Computed values

crystal, space group, functional, calculated band gap [eV]
V2RuGe, "Ama2, orthorhombic", r2SCAN meta-GGA, 0.00